Within r2SCAN + Boltzmann transport with a constant relaxation time, As₃La₄ (I-43d) (r2SCAN structure) (remark: this method missed its lab check on Hall coefficients for a constant mean free path; without dispersion, so weakly bound layers or chains may lie too far apart; the mean Hall coefficient's sign depends on the scattering that is assumed) is found to have an ordinary R_H at 295 K (low-field limit, negative if electron-like) of 2.72 ×10⁻¹⁰ m³/C.

Within RPBE + Boltzmann transport with electron-phonon scattering, beta-LiAl (Fd-3m) (remark: the same calculation in r2SCAN missed its lab check on Hall coefficients for a constant mean free path) is found to have an ordinary R_H at 295 K (low-field limit, negative if electron-like) of 16.8 ×10⁻¹⁰ m³/C and a phonon-limited Hall mobility μ_H at 295 K of 47 cm²/Vs.

Ni2In-type AlZr₂ (r2SCAN structure) was studied in r2SCAN + SOC + Boltzmann transport with a constant relaxation time (remark: the same calculation in r2SCAN missed its lab check on Hall coefficients for a constant mean free path; a component's sign depends on the scattering that is assumed), where its weak-field ordinary Hall coefficient at 295 K with the magnetic field along the a axis equals 0.066 ×10⁻¹⁰ m³/C, its low-field ordinary R_H (295 K, H ∥ c) equals 4.16 ×10⁻¹⁰ m³/C and its directional mean of the ordinary Hall coefficient for ω_cτ ≪ 1 at 295 K (R_H < 0 for electrons) equals 1.43 ×10⁻¹⁰ m³/C.

Within PBEsol + Boltzmann transport with a constant relaxation time, α-ThSi2-type LaSi2 (I41/amd) (r2SCAN structure) (remark: the same calculation in r2SCAN missed its lab check on Hall coefficients for a constant mean free path) is found to have a weak-field ordinary Hall coefficient at 295 K with the magnetic field along the a axis of -2.83 ×10⁻¹⁰ m³/C, a low-field ordinary R_H (295 K, H ∥ c) of 0.786 ×10⁻¹⁰ m³/C and a directional mean of the ordinary Hall coefficient for ω_cτ ≪ 1 at 295 K (R_H < 0 for electrons) of -1.63 ×10⁻¹⁰ m³/C.

Within r2SCAN + SOC + Boltzmann transport with a constant mean free path, CaRhSn2 (Cmcm) (r2SCAN structure, axes a < c < b) (remark: the same calculation in r2SCAN missed its lab check; a component's sign depends on the scattering that is assumed) is found to have a weak-field ordinary Hall coefficient at 295 K with the magnetic field along the a axis of -1.11 ×10⁻¹⁰ m³/C, a normal Hall coefficient at 295 K (low field along b, negative for n-type conduction) of 6.42 ×10⁻¹⁰ m³/C, a low-field ordinary R_H (295 K, H ∥ c) of 2.62 ×10⁻¹⁰ m³/C and a directional mean of the ordinary Hall coefficient for ω_cτ ≪ 1 at 295 K (R_H < 0 for electrons) of 2.65 ×10⁻¹⁰ m³/C.

Within r2SCAN + SOC + Boltzmann transport with a constant mean free path, B₆BaNi₁₂ (R-3m) (r2SCAN structure) (remark: the same calculation in r2SCAN missed its lab check; a component's sign depends on the scattering that is assumed) is found to have a weak-field ordinary Hall coefficient at 295 K with the magnetic field along the a axis of -1.68 ×10⁻¹⁰ m³/C, a low-field ordinary R_H (295 K, H ∥ c) of 0.613 ×10⁻¹⁰ m³/C and a directional mean of the ordinary Hall coefficient for ω_cτ ≪ 1 at 295 K (R_H < 0 for electrons) of -0.912 ×10⁻¹⁰ m³/C.

Within HSE06 + Boltzmann transport with a constant mean free path, Pd₅Ti₃ (P4/mmm) (r2SCAN structure) (remark: the same calculation in r2SCAN missed its lab check; the lattice has imaginary phonons at 295 K in one or more functionals; the mean Hall coefficient's sign depends on the scattering that is assumed; so anisotropic that a polycrystal's value can lie far from the mean) is found to have a weak-field ordinary Hall coefficient at 295 K with the magnetic field along the a axis of -0.595 ×10⁻¹⁰ m³/C, a low-field ordinary R_H (295 K, H ∥ c) of 0.975 ×10⁻¹⁰ m³/C and a directional mean of the ordinary Hall coefficient for ω_cτ ≪ 1 at 295 K (R_H < 0 for electrons) of -0.072 ×10⁻¹⁰ m³/C.

Bi₃Rh (Pnma) (r2SCAN structure, axes b < a < c) was studied in r2SCAN + Boltzmann transport with a constant mean free path (remark: this method missed its lab check; without dispersion, so weakly bound layers or chains may lie too far apart; the mean Hall coefficient's sign depends on the scattering that is assumed; so anisotropic that a polycrystal's value can lie far from the mean), where its weak-field ordinary Hall coefficient at 295 K with the magnetic field along the a axis equals 1.27 ×10⁻¹⁰ m³/C, its normal Hall coefficient at 295 K (low field along b, negative for n-type conduction) equals 1.22 ×10⁻¹⁰ m³/C, its low-field ordinary R_H (295 K, H ∥ c) equals 5.08 ×10⁻¹⁰ m³/C and its directional mean of the ordinary Hall coefficient for ω_cτ ≪ 1 at 295 K (R_H < 0 for electrons) equals 2.52 ×10⁻¹⁰ m³/C.

Within HSE06 + Boltzmann transport with a constant mean free path, B2 ReTi (r2SCAN structure) (remark: the same calculation in r2SCAN missed its lab check) is found to have an ordinary R_H at 295 K (low-field limit, negative if electron-like) of 1.76 ×10⁻¹⁰ m³/C.

CaPdCd2 (Pnma) (r2SCAN structure, axes c < a < b) was studied in PBEsol + Boltzmann transport with a constant mean free path (remark: the same calculation in r2SCAN missed its lab check; the mean Hall coefficient's sign depends on the scattering that is assumed), where its weak-field ordinary Hall coefficient at 295 K with the magnetic field along the a axis equals -0.068 ×10⁻¹⁰ m³/C, its normal Hall coefficient at 295 K (low field along b, negative for n-type conduction) equals -1.03 ×10⁻¹⁰ m³/C, its low-field ordinary R_H (295 K, H ∥ c) equals 3.91 ×10⁻¹⁰ m³/C and its directional mean of the ordinary Hall coefficient for ω_cτ ≪ 1 at 295 K (R_H < 0 for electrons) equals 0.937 ×10⁻¹⁰ m³/C.

D019 Ir₃W (r2SCAN structure) was studied in r2SCAN + SOC + Boltzmann transport with a constant relaxation time (remark: the same calculation in r2SCAN missed its lab check on Hall coefficients for a constant mean free path; a component's sign depends on the scattering that is assumed), where its weak-field ordinary Hall coefficient at 295 K with the magnetic field along the a axis equals 0.751 ×10⁻¹⁰ m³/C, its low-field ordinary R_H (295 K, H ∥ c) equals 4.98 ×10⁻¹⁰ m³/C and its directional mean of the ordinary Hall coefficient for ω_cτ ≪ 1 at 295 K (R_H < 0 for electrons) equals 2.16 ×10⁻¹⁰ m³/C.

Within PBEsol + Boltzmann transport with a constant relaxation time, LiRhSn₄ (I4/mcm) (r2SCAN structure) (remark: the same calculation in r2SCAN missed its lab check on Hall coefficients for a constant mean free path; a component's sign depends on the scattering that is assumed; may not be converged; so anisotropic that a polycrystal's value can lie far from the mean) is found to have a weak-field ordinary Hall coefficient at 295 K with the magnetic field along the a axis of -0.858 ×10⁻¹⁰ m³/C, a low-field ordinary R_H (295 K, H ∥ c) of -1.86 ×10⁻¹⁰ m³/C and a directional mean of the ordinary Hall coefficient for ω_cτ ≪ 1 at 295 K (R_H < 0 for electrons) of -1.19 ×10⁻¹⁰ m³/C.

HfI₃ (P6₃/mcm) (r2SCAN structure) was studied in r2SCAN + Boltzmann transport with a constant relaxation time (remark: this method missed its lab check on Hall coefficients for a constant mean free path; without dispersion, so weakly bound layers or chains may lie too far apart; so anisotropic that a polycrystal's value can lie far from the mean), where its weak-field ordinary Hall coefficient at 295 K with the magnetic field along the a axis equals -1.72 ×10⁻¹⁰ m³/C, its low-field ordinary R_H (295 K, H ∥ c) equals -175 ×10⁻¹⁰ m³/C and its directional mean of the ordinary Hall coefficient for ω_cτ ≪ 1 at 295 K (R_H < 0 for electrons) equals -59.5 ×10⁻¹⁰ m³/C.

Within PBEsol + Boltzmann transport with a constant mean free path, As₄Nb₇ (C2/m) (r2SCAN structure, axes b < c < a) (remark: the same calculation in r2SCAN missed its lab check; a component's sign depends on the scattering that is assumed) is found to have a directional mean of the ordinary Hall coefficient for ω_cτ ≪ 1 at 295 K (R_H < 0 for electrons) of -0.903 ×10⁻¹⁰ m³/C.

Within HSE06 + Boltzmann transport with a constant mean free path, Tl₅Y₃ (Cmcm) (r2SCAN structure, axes b < a < c) (remark: the same calculation in r2SCAN missed its lab check; a component's sign depends on the scattering that is assumed) is found to have a weak-field ordinary Hall coefficient at 295 K with the magnetic field along the a axis of 1.58 ×10⁻¹⁰ m³/C, a normal Hall coefficient at 295 K (low field along b, negative for n-type conduction) of -5.93 ×10⁻¹⁰ m³/C, a low-field ordinary R_H (295 K, H ∥ c) of -4.14 ×10⁻¹⁰ m³/C and a directional mean of the ordinary Hall coefficient for ω_cτ ≪ 1 at 295 K (R_H < 0 for electrons) of -2.83 ×10⁻¹⁰ m³/C.

Within HSE06 + Boltzmann transport with a constant relaxation time, LaRuSi₃ (I4mm) (r2SCAN structure) (remark: the same calculation in r2SCAN missed its lab check on Hall coefficients for a constant mean free path) is found to have a weak-field ordinary Hall coefficient at 295 K with the magnetic field along the a axis of 0.852 ×10⁻¹⁰ m³/C, a low-field ordinary R_H (295 K, H ∥ c) of 1.82 ×10⁻¹⁰ m³/C and a directional mean of the ordinary Hall coefficient for ω_cτ ≪ 1 at 295 K (R_H < 0 for electrons) of 1.18 ×10⁻¹⁰ m³/C.

YPt2Si2 (P4/nmm) (r2SCAN structure) was studied in r2SCAN + Boltzmann transport with a constant relaxation time (remark: this method missed its lab check on Hall coefficients for a constant mean free path), where its weak-field ordinary Hall coefficient at 295 K with the magnetic field along the a axis equals 1.60 ×10⁻¹⁰ m³/C, its low-field ordinary R_H (295 K, H ∥ c) equals 0.104 ×10⁻¹⁰ m³/C and its directional mean of the ordinary Hall coefficient for ω_cτ ≪ 1 at 295 K (R_H < 0 for electrons) equals 1.10 ×10⁻¹⁰ m³/C.

Within r2SCAN + SOC + Boltzmann transport with a constant mean free path, CaPdSn (Pnma) (r2SCAN structure, axes b < a < c) (remark: the same calculation in r2SCAN missed its lab check) is found to have a weak-field ordinary Hall coefficient at 295 K with the magnetic field along the a axis of 1.40 ×10⁻¹⁰ m³/C, a normal Hall coefficient at 295 K (low field along b, negative for n-type conduction) of -4.11 ×10⁻¹⁰ m³/C, a low-field ordinary R_H (295 K, H ∥ c) of -4.86 ×10⁻¹⁰ m³/C and a directional mean of the ordinary Hall coefficient for ω_cτ ≪ 1 at 295 K (R_H < 0 for electrons) of -2.52 ×10⁻¹⁰ m³/C.

GePtZr (Pnma) (r2SCAN structure, axes b < a < c) was studied in PBEsol + Boltzmann transport with a constant relaxation time (remark: the same calculation in r2SCAN missed its lab check on Hall coefficients for a constant mean free path; its Fermi surface is small, so slight doping could change this greatly), where its weak-field ordinary Hall coefficient at 295 K with the magnetic field along the a axis equals -166 ×10⁻¹⁰ m³/C, its normal Hall coefficient at 295 K (low field along b, negative for n-type conduction) equals 36.4 ×10⁻¹⁰ m³/C, its low-field ordinary R_H (295 K, H ∥ c) equals 80.6 ×10⁻¹⁰ m³/C and its directional mean of the ordinary Hall coefficient for ω_cτ ≪ 1 at 295 K (R_H < 0 for electrons) equals -16.5 ×10⁻¹⁰ m³/C.

MgNi2P (Pnma) (r2SCAN structure, axes c < b < a) was studied in r2SCAN + Boltzmann transport with a constant relaxation time (remark: this method missed its lab check on Hall coefficients for a constant mean free path; a component's sign depends on the scattering that is assumed; so anisotropic that a polycrystal's value can lie far from the mean), where its weak-field ordinary Hall coefficient at 295 K with the magnetic field along the a axis equals -2.51 ×10⁻¹⁰ m³/C, its normal Hall coefficient at 295 K (low field along b, negative for n-type conduction) equals -1.51 ×10⁻¹⁰ m³/C, its low-field ordinary R_H (295 K, H ∥ c) equals -4.10 ×10⁻¹⁰ m³/C and its directional mean of the ordinary Hall coefficient for ω_cτ ≪ 1 at 295 K (R_H < 0 for electrons) equals -2.71 ×10⁻¹⁰ m³/C.

RhIn3 (P42/mnm) (r2SCAN structure) was studied in r2SCAN + SOC + Boltzmann transport with a constant relaxation time (remark: the same calculation in r2SCAN missed its lab check on Hall coefficients for a constant mean free path; a component's sign depends on the scattering that is assumed), where its weak-field ordinary Hall coefficient at 295 K with the magnetic field along the a axis equals -4.27 ×10⁻¹⁰ m³/C, its low-field ordinary R_H (295 K, H ∥ c) equals -21.9 ×10⁻¹⁰ m³/C and its directional mean of the ordinary Hall coefficient for ω_cτ ≪ 1 at 295 K (R_H < 0 for electrons) equals -10.2 ×10⁻¹⁰ m³/C.

Within LAK + Boltzmann transport with a constant mean free path, Lu₅Tl₃ (P6₃/mcm) (r2SCAN structure) (remark: the same calculation in r2SCAN missed its lab check; the mean Hall coefficient's sign depends on the scattering that is assumed) is found to have a weak-field ordinary Hall coefficient at 295 K with the magnetic field along the a axis of 3.77 ×10⁻¹⁰ m³/C, a low-field ordinary R_H (295 K, H ∥ c) of -5.58 ×10⁻¹⁰ m³/C and a directional mean of the ordinary Hall coefficient for ω_cτ ≪ 1 at 295 K (R_H < 0 for electrons) of 0.657 ×10⁻¹⁰ m³/C.

Within r2SCAN + Boltzmann transport with electron-phonon scattering, IrSb (P63/mmc) (remark: this method missed its lab check on Hall coefficients for a constant mean free path; the lattice has imaginary phonons at 295 K in one or more functionals) is found to have a weak-field ordinary Hall coefficient at 295 K with the magnetic field along the a axis of 0.818 ×10⁻¹⁰ m³/C, a low-field ordinary R_H (295 K, H ∥ c) of 2.04 ×10⁻¹⁰ m³/C, a directional mean of the ordinary Hall coefficient for ω_cτ ≪ 1 at 295 K (R_H < 0 for electrons) of 1.23 ×10⁻¹⁰ m³/C and a phonon-limited Hall mobility at 295 K from direction-averaged transport coefficients of 5.4 cm²/Vs.

RhSnZr (P-62m) (r2SCAN structure) was studied in r2SCAN + Boltzmann transport with a constant relaxation time (remark: this method missed its lab check on Hall coefficients for a constant mean free path; so anisotropic that a polycrystal's value can lie far from the mean), where its weak-field ordinary Hall coefficient at 295 K with the magnetic field along the a axis equals 11.2 ×10⁻¹⁰ m³/C, its low-field ordinary R_H (295 K, H ∥ c) equals 21.8 ×10⁻¹⁰ m³/C and its directional mean of the ordinary Hall coefficient for ω_cτ ≪ 1 at 295 K (R_H < 0 for electrons) equals 14.8 ×10⁻¹⁰ m³/C.